crystal	space group	method	result
TiRhPtCu	Pmmm	DFT (r2SCAN)	single-crystal elastic constant C11 314 GPa; single-crystal elastic constant C12 187 GPa; single-crystal elastic constant C13 180 GPa; single-crystal elastic constant C22 324 GPa; single-crystal elastic constant C23 161 GPa; single-crystal elastic constant C33 330 GPa
YEuSi4N7	P63mc, No. 186	r²SCAN+U	⟨μ_spin(Eu)⟩ including induced moments 7 Bohr magnetons
PaZnF6	Fm-3m, No. 225	r²SCAN shifted to the HSE06 gap	direct absorption onset at α = 10 μm⁻¹ 5.91 eV; α at 589 nm (direct transitions only) 0.00 per μm; photovoltaic efficiency limit of a 0.5 μm film from direct optical transitions 0.0 %
NbGaSr2O6	Fm-3m, No. 225	DFT (r2SCAN)	compression modulus 180 GPa
Yb4Ra3O9	R32, No. 155	hybrid DFT (HSE06)	calculated energy band gap 4.25 eV
ZrNa2SeS2	C2/m, No. 12	r²SCAN shifted to the HSE06 gap	calculated absorption onset relative to the band gap 0.39 eV; direct absorption onset at α = 10 μm⁻¹ 2.99 eV; α at 589 nm (direct transitions only) 0.00 per μm; photovoltaic efficiency limit of a 0.5 μm film from direct optical transitions 5.2 %
MnHg2Rb3Cl9	P-3m1, No. 164	r²SCAN+U+rVV10	3p-projected electron count per Cl site in the occupied bands 5.7; Cl 3p-band center vs. VBM (occupied states) -2.47 eV
ZrRb3Se3	C2/m, No. 12	r²SCAN+rVV10	effective mass mn* for electrons 2° away from [10−1] 0.40 m0; effective mass mn* for electrons 7° away from [101] 0.56 m0; electron m* (∥ b) 0.58 m0